First-principles data

Formula  Space group  Case  Theory  Remark  Result  expt.
InN  F-43m  (110) surface, 8.8 Å film  r2SCAN meta-GGA  -  CBM depth below vacuum 4.72 eV  InN (P63mc): electron affinity 5.8 eV (approximate)
In5GaP3Sb3  Pm  -  PET-MAD-S 1.6 (machine-learned potential)  -  GH 25.61 GPa; isotropic Young's modulus in the Voigt–Reuss–Hill (VRH) scheme 66.20 GPa; highest Γ-point phonon frequency of the simulation cell 306.1 cm⁻¹  -
BaSrZrTiO6  F-43m  -  r2SCAN meta-GGA  -  formation energy -3.50 eV per atom  -
C1 Hf1 N1 Ti1  R3m  -  DFT (PBE)  -  electronic DOS in a window of about ±0.2 eV centered on the Fermi energy 0.293 states/eV per atom; average band velocity magnitude at EF 6.759 10⁵ m/s  -
ordered Ge0.5Si0.5O2(100) slab  Pmn21  8.4 Å slab  rev-vdW-DF2  doubtful: it includes the strain energy of another functional's geometry  γ_surf 2.25 J m⁻²  -
ordered Ba0.5Sr0.5NbO3  Fm-3m  neutral Ba_i, 30-atom supercell, referenced to the pure elements  MACE-MPA-0 (machine-learned potential)  -  defect formation enthalpy ΔHf 8.31 eV  -
ordered In0.75Al0.25P0.5As0.5  Pmm2  Hg_In (site 1 of 2), x_Hg = 8.33%  DFT-LDA  -  calculated largest eigenvalue gap in the neighborhood of the Fermi level 0.262 eV; calculated E_LUMO − E_HOMO 0.000 eV  -
intermetallic CoFe(100) slab  Cmmm  4.2 Å slab  DFT-LDA  doubtful  spin polarization near the Fermi level -78.95 %  -
SnGe3  R3m  (11-20) surface, 6.3 Å film, hydrogen-capped  DFT (PBEsol)  -  surface energy γ relative to the bulk crystal and gas-phase H2 0.359 J m⁻²  -
γ-InSe  R3m  two-dimensional (2D) nanosheet, 2-layer-thick film  PBE+D3(BJ)  -  VBM depth below vacuum 5.64 eV  -
intermetallic Pd3Li3Al2  Pmm2  -  DFT (PBE)  -  electronic DOS in a window of about ±0.4 eV centered on the Fermi energy 0.401 states/eV per atom  -
intermetallic Ir3Co3Al2  P-6m2  -  MACE-MPA-0 (machine-learned potential)  -  incompressibility 215 GPa  -
ordered Zr0.5Ti0.5Si(100) slab  P21/m  15.4 Å slab  PET-MAD-S 1.6 (machine-learned potential)  -  γ_surf 1.89 J m⁻²  -
rock-salt HfN  Fm-3m  neutral N interstitial, 32-atom cell, Hf-rich  DFT (PBE)  doubtful: it includes the strain energy of another functional's geometry  defect formation enthalpy ΔHf 6.91 eV  -
Cd2 S2 Se1 Zn1(010) slab  Imm2  8.3 Å slab  PW91  -  CBM depth below vacuum 4.35 eV  -
Cd6 S5 Se1  Cm  -  r2SCAN meta-GGA  -  Se–neighbour distance averaged over the 4 closest atoms 2.640 Å; S–neighbour distance averaged over the 4 closest atoms 2.549 Å  -